Calculated properties

single gas-phase pair of neutral Co and Sn atoms, lowest-lying state found, central collision (b = 0), energy in the centre-of-mass frame; scalar-relativistic MP2 (remark: not checked against measurements); classical turning point at 100 eV 1.098 Å; classical turning point at 300 eV 0.854 Å
single gas-phase pair of neutral Y and Ir atoms, lowest-lying state found, central collision (b = 0), energy in the centre-of-mass frame; scalar-relativistic Hartree-Fock (remark: not checked against measurements; lacks spin-orbit coupling, which matters here); classical turning point at 1 eV 1.920 Å; classical turning point at 3 eV 1.789 Å; classical turning point at 10 eV 1.609 Å; classical turning point at 30 eV 1.414 Å; classical turning point at 100 eV 1.174 Å
single gas-phase pair of neutral Br and Sn atoms, lowest-lying state found, central collision (b = 0), energy in the centre-of-mass frame; scalar-relativistic ωB97M-V (remark: not checked against measurements); classical turning point at 1000 eV 0.672 Å; classical turning point at 3000 eV 0.4741 Å
an isolated pair of neutral Ti and Re atoms, lowest electronic state found, head-on collision, by centre-of-mass energy; scalar-relativistic Hartree-Fock (remark: not checked against measurements); classical turning point at 300 eV 0.844 Å; classical turning point at 1000 eV 0.626 Å; classical turning point at 3000 eV 0.4477 Å
single gas-phase pair of neutral Mn and Se atoms, lowest-lying state found, central collision (b = 0), energy in the centre-of-mass frame; scalar-relativistic MP2 (remark: not checked against measurements); classical turning point at 1 eV 1.739 Å; classical turning point at 3 eV 1.656 Å; classical turning point at 10 eV 1.489 Å; classical turning point at 30 eV 1.267 Å; classical turning point at 300 eV 0.787 Å; classical turning point at 1000 eV 0.552 Å
single gas-phase pair of neutral Cr and Br atoms, lowest-lying state found, central collision (b = 0), energy in the centre-of-mass frame; scalar-relativistic LDA (remark: not checked against measurements); classical turning point at 1000 eV 0.554 Å; classical turning point at 3000 eV 0.3866 Å
single gas-phase pair of neutral Ca and Xe atoms, lowest-lying state found, central collision (b = 0), energy in the centre-of-mass frame; scalar-relativistic Hartree-Fock (remark: not checked against measurements); classical turning point at 1000 eV 0.612 Å; classical turning point at 3000 eV 0.4197 Å
single gas-phase pair of neutral Tc and Pt atoms, lowest-lying state found, central collision (b = 0), energy in the centre-of-mass frame; scalar-relativistic MP2 (remark: not checked against measurements; lacks spin-orbit coupling, which matters here; less sure, as one determinant describes the pair poorly); classical turning point at 100 eV 1.183 Å
single gas-phase pair of neutral La and Bi atoms, lowest-lying state found, central collision (b = 0), energy in the centre-of-mass frame; scalar-relativistic PBE0 (remark: not checked against measurements; lacks spin-orbit coupling, which matters here); classical turning point at 1 eV 2.246 Å; classical turning point at 3 eV 2.150 Å; classical turning point at 10 eV 1.949 Å; classical turning point at 30 eV 1.686 Å; classical turning point at 100 eV 1.352 Å
single gas-phase pair of neutral Cd and Lu atoms, lowest-lying state found, central collision (b = 0), energy in the centre-of-mass frame; scalar-relativistic PBE0 (remark: not checked against measurements); classical turning point at 1 eV 2.398 Å; classical turning point at 3 eV 2.154 Å; classical turning point at 10 eV 1.814 Å; classical turning point at 30 eV 1.511 Å; classical turning point at 100 eV 1.207 Å; classical turning point at 300 eV 0.958 Å
single gas-phase pair of neutral Pd and Pt atoms, lowest-lying state found, central collision (b = 0), energy in the centre-of-mass frame; scalar-relativistic r2SCAN (remark: not checked against measurements; lacks spin-orbit coupling, which matters here); classical turning point at 1 eV 1.884 Å; classical turning point at 3 eV 1.812 Å; classical turning point at 10 eV 1.660 Å; classical turning point at 30 eV 1.463 Å; classical turning point at 100 eV 1.209 Å
single gas-phase pair of neutral He and Hg atoms, lowest-lying state found, central collision (b = 0), energy in the centre-of-mass frame; scalar-relativistic PBE0 (remark: not checked against measurements); classical turning point at 1000 eV 0.3083 Å; classical turning point at 3000 eV 0.1874 Å
single gas-phase pair of neutral Pd and Sn atoms, lowest-lying state found, central collision (b = 0), energy in the centre-of-mass frame; scalar-relativistic r2SCAN (remark: not checked against measurements); classical turning point at 1 eV 1.898 Å; classical turning point at 3 eV 1.827 Å; classical turning point at 10 eV 1.675 Å; classical turning point at 30 eV 1.476 Å; classical turning point at 100 eV 1.218 Å; classical turning point at 300 eV 0.964 Å
single gas-phase pair of neutral Na and Lu atoms, lowest-lying state found, central collision (b = 0), energy in the centre-of-mass frame; scalar-relativistic MP2 (remark: not checked against measurements); classical turning point at 1 eV 2.478 Å; classical turning point at 3 eV 2.054 Å; classical turning point at 10 eV 1.611 Å; classical turning point at 30 eV 1.287 Å; classical turning point at 100 eV 0.974 Å; classical turning point at 300 eV 0.730 Å
single gas-phase pair of neutral V and Os atoms, lowest-lying state found, central collision (b = 0), energy in the centre-of-mass frame; scalar-relativistic r2SCAN (remark: not checked against measurements); classical turning point at 300 eV 0.842 Å; classical turning point at 1000 eV 0.632 Å; classical turning point at 3000 eV 0.4543 Å
an isolated pair of neutral O and Tl atoms, lowest electronic state found, head-on collision, by centre-of-mass energy; scalar-relativistic ωB97M-V (remark: not checked against measurements; lacks spin-orbit coupling, which matters here); classical turning point at 1 eV 1.546 Å; classical turning point at 3 eV 1.484 Å; classical turning point at 10 eV 1.353 Å; classical turning point at 30 eV 1.176 Å; classical turning point at 100 eV 0.938 Å; classical turning point at 300 eV 0.716 Å